Computed values

Compound; Symmetry; System; Functional; Remark; ν at 50% cumulative κL [THz]; Phonon MFP at 50% thermal conductivity accumulation [nm]
diamond cubic Si; Fd-3m; interstitial Fe, neutral, 2 unpaired electrons, 1e20 defects/cm³, 300 K, relaxation-time approximation; HSE06 (partly with r²SCAN force constants) + T-matrix and Boltzmann transport; "the same calculation in r2SCAN missed its lab check; leaves out scattering by the defect's spin or reorientation; from a small supercell, whose images affect the defect strongly"; 1.7; 1600
4H-CSi; -; O interstitial, 4H structure, charge state -2, defect density 1e20 cm^-3, 300 K, BTE-RTA, electron-phonon scattering not included; PBEsol (partly with r²SCAN force constants) + T-matrix and Boltzmann transport; "the same calculation in r2SCAN missed its lab check on dopants that give free carriers; the defect's scattering is probably a little low"; 3.7; 900
C; Fd3̄m, no. 227; Y substitutional, charge 0, 1 unpaired e⁻, defect conc. 1E20/cm³, temp. 300 K, BTE-RTA; HSE06 (partly with r²SCAN force constants) + T-matrix and Boltzmann transport; "the same calculation in r2SCAN missed its lab check; leaves out scattering by the defect's spin or reorientation; from a small supercell, whose images affect the defect strongly; rough, as an atom is too loosely held to be harmonic"; 11; 130
ZnInGaO4; R3m; interstitial Mg, ordered model, charge +2, no free-carrier scattering, 1e20 defects/cm³, 300 K, relaxation-time approximation; r²SCAN + T-matrix and Boltzmann transport; "this method missed its lab check on dopants that give free carriers; the defect's scattering is probably a little low; the real, disordered material conducts heat much less well"; 1.3; 290
wurtzite AlN; P63mc; As on N's site, neutral, 1e20 defects/cm³, 300 K, relaxation-time approximation; HSE06 (partly with r²SCAN force constants) + T-matrix and Boltzmann transport; the same calculation in r2SCAN missed its lab check; 3.9; 130
alpha-GaN; -; Cr substituting for Ga, RTA at 300 K, q = +1, S = 2/2, n_def = 1×10²⁰ cm⁻³, without phonon–carrier scattering; HSE06 (partly with r²SCAN force constants) + T-matrix and Boltzmann transport; "the same calculation in r2SCAN missed its lab check on dopants that give free carriers; the defect's scattering is probably a little low; leaves out scattering by the defect's spin or reorientation; the change in the bonds probably reaches beyond the atoms calculated; from a small supercell, whose images affect the defect strongly"; 2.7; 610